Simulation summary

Compound	System	Functional	Remark	Result
amorphous SiO2 surface with an OH density of 4.1 nm⁻²	etch step (*O)2SiF2 + HCl(g) → (*O)SiClF2 + *OH (HCl breaking the Si-O back bond; once the site has reacted with 1 HF), at a site where one Si atom starts bonded to F at 1.57, F at 1.57, O at 1.61, O at 1.61 Å, 1.45 nm² cell	transition-state theory on RPBE//r2SCAN+rVV10	r2SCAN+rVV10 missed its lab check on barriers; one patch of a glass that a learned potential made; one site of one small amorphous model; the surface is metastable, as it has a lower form	log10 of the reaction rate per free site (s⁻¹) from the gas at 1 Torr and 25 °C -24.0; log10 of the reaction rate per free site (s⁻¹) from the gas at 1 Torr and 250 °C -13.0; log10 of the reaction rate per free site (s⁻¹) from the gas at 1 Torr and 600 °C -7.1
Si(100)-(2×1):F with one F per dimer atom	etch step (*Ge)(*Si)SiF2 + HF(g) → (*Ge)SiF3 + *SiH (HF breaking the Si-Si back bond; once the site has reacted with 1 F2; Ge in place of one of the site's Si neighbours), 1.18 nm² cell	transition-state theory on rev-vdW-DF2//r2SCAN+rVV10	r2SCAN+rVV10 missed its lab check on barriers	log10 of the reaction rate per free site in s⁻¹ from the gas phase at 1 Torr and 25 °C -13.7; log10 of the reaction rate per free site in s⁻¹ from the gas phase at 1 Torr and 250 °C -6.6; log10 of the reaction rate per free site in s⁻¹ from the gas phase at 1 Torr and 600 °C -2.8; log₁₀ of the surface reaction rate constant k (s⁻¹) from the adsorbed state at 25 °C -8.2; log₁₀ of the surface reaction rate constant k (s⁻¹) from the adsorbed state at 250 °C 0.6; log₁₀ of the surface reaction rate constant k (s⁻¹) from the adsorbed state at 600 °C 5.3
Si0.5Ge0.5(100)-(2×1), with one H on each dimer atom	etch step (*Ge)SiF3 + HF(g) → *GeH + SiF4(g) (HF breaking the last Si-Ge back bond; once the site has reacted with 2 HF), at a site where one Si atom starts bonded to F at 1.58, F at 1.59, F at 1.59, Ge at 2.37 Å, 1.22 nm² cell	transition-state theory on HSE06-D3(BJ)//r2SCAN+rVV10	r2SCAN+rVV10 missed its lab check on barriers; one random arrangement of the alloy	log10 of the reaction rate per free site (s⁻¹) from the gas at 1 Torr and 25 °C -19.3; log10 of the reaction rate per free site (s⁻¹) from the gas at 1 Torr and 250 °C -9.9; log10 of the reaction rate per free site (s⁻¹) from the gas at 1 Torr and 600 °C -4.8; log10 k (k in s⁻¹) at 25 °C, starting from the adsorbed state -13.2; log10 k (k in s⁻¹) at 250 °C, starting from the adsorbed state -2.5
Ge(001)-(2×1) with all other surface sites capped by H	reaction SbH3(g) → SbH2* + H* (dissociative adsorption) at the two atoms of one dimer (bare Ge and bare Ge), 2.56 nm² cell	transition-state theory on r2SCAN+rVV10	this method missed its lab check on barriers	log10 of the reaction rate per free site in s⁻¹ from the gas at 1 Torr and 300 °C 4.1; log10 of the reaction rate per free site in s⁻¹ from the gas at 1 Torr and 400 °C 3.8; log10 of the reaction rate per free site in s⁻¹ from the gas at 1 Torr and 500 °C 3.6; log10 k (s⁻¹) for barrier crossing from the adsorbed state, 300 °C 8.4; log10 k (s⁻¹) for barrier crossing from the adsorbed state, 400 °C 9.0; log10 k (s⁻¹) for barrier crossing from the adsorbed state, 500 °C 9.3
6-coordinate surface site on α-AlF3(01-12)	ligand transfer F* + TiCl4 → Cl* + TiFCl3, which hands Cl to a top Al atom (originally bonded to 6 F), 1.92 nm² cell	transition-state theory on ωB97M-V//r2SCAN+rVV10	r2SCAN+rVV10 missed its lab check on barriers; a higher saddle may lie on the way; a lower path may exist; the products lie above the transition state	log10 of the reaction rate per free site (s⁻¹) from the gas at 1 Torr and 350 °C 1.9; log10 k (k in s⁻¹) at 150 °C, starting from the adsorbed state -2.3; log10 k (k in s⁻¹) at 250 °C, starting from the adsorbed state 0.8; log10 k (k in s⁻¹) at 350 °C, starting from the adsorbed state 2.9
fluorinated m-HfO2(-111) with 18.3 F/nm²	ligand transfer F* + BCl3 → Cl* + BFCl2, which hands Cl to a top Hf atom (originally bonded to 5 F and 3 O; already with 1 Cl in place of as many F), 1.31 nm² cell	transition-state theory on ωB97M-V//r2SCAN+rVV10	r2SCAN+rVV10 missed its lab check on barriers; a lower path may exist; a surface atom is also pulled from its site; the starting surface has a lower form; the surface is metastable, as it has a lower form	log10 of the reaction rate per free site (s⁻¹) from the gas at 1 Torr and 150 °C -7.3; log10 of the reaction rate per free site (s⁻¹) from the gas at 1 Torr and 250 °C -5.7; log10 of the reaction rate per free site (s⁻¹) from the gas at 1 Torr and 350 °C -4.6; log10 k (k in s⁻¹) at 150 °C, starting from the adsorbed state -1.4; log10 k (k in s⁻¹) at 250 °C, starting from the adsorbed state 1.0; log10 k (k in s⁻¹) at 350 °C, starting from the adsorbed state 2.7
NH2/NH-terminated β-Si3N4(0001) (6.0 NH2 nm⁻², 6.0 NH nm⁻²)	reaction N-SiH2(NHtBu)* + NH3 → N-SiH2(NH2)* + tBuNH2 (co-reactant's ligand exchange; following N-H* + SiH2(NHtBu)2 → N-SiH2(NHtBu)* + tBuNH2; the grafted Si is bonded to one NH of the surface), 1.50 nm² cell	transition-state theory on rev-vdW-DF2//r2SCAN+rVV10	r2SCAN+rVV10 missed its lab check on barriers	log10 of the reaction rate per free site in s⁻¹ from the gas at 1 Torr and 100 °C -11.9; log10 of the reaction rate per free site in s⁻¹ from the gas at 1 Torr and 200 °C -9.1; log10 of the reaction rate per free site in s⁻¹ from the gas at 1 Torr and 300 °C -7.2; log10 of the reaction rate per free site in s⁻¹ from the gas at 1 Torr and 400 °C -5.8; log10 k (s⁻¹) for barrier crossing from the adsorbed state, 100 °C -6.1; log10 k (s⁻¹) for barrier crossing from the adsorbed state, 200 °C -2.4
H-passivated Si(001)-2×1, except at the reaction site, with a single C atom in the closest non-bonded top-layer site of the same type	reaction Ge2H6(g) → GeH3* + GeH3* (dissociative adsorption) at the two atoms of one dimer (bare Si and bare Si), 2.36 nm² cell	transition-state theory on HSE06-D3(BJ)//r2SCAN+rVV10	r2SCAN+rVV10 missed its lab check on barriers; a lower path may exist	log10 of the reaction rate per free site in s⁻¹ from the gas at 1 Torr and 400 °C 2.0; log10 of the reaction rate per free site in s⁻¹ from the gas at 1 Torr and 600 °C 2.0; log10 of the reaction rate per free site in s⁻¹ from the gas at 1 Torr and 800 °C 2.1; log10 of the reaction rate per free site in s⁻¹ from the gas at 1 Torr and 1000 °C 2.1; log10 k (s⁻¹) for barrier crossing from the adsorbed state, 400 °C 8.9; log10 k (s⁻¹) for barrier crossing from the adsorbed state, 600 °C 9.8